DFT results

With r²SCAN, we obtain for a neutral manganese antisite on the iron site (MnFe) in rhombohedral Hf2Mn3Fe (R-3m, No. 166) (relative to the pure elements, supercell of 24 atoms) (remark: doubtful) an energy of formation of -0.30 eV.

With TM, we obtain for a neutral zinc antisite on the germanium site (ZnGe) (3-fold site) in trigonal CaZnGe (P31m, No. 157) (relative to the pure elements, supercell of 27 atoms) (remark: doubtful: it includes the strain energy of another functional's geometry) an energy of formation of 1.55 eV.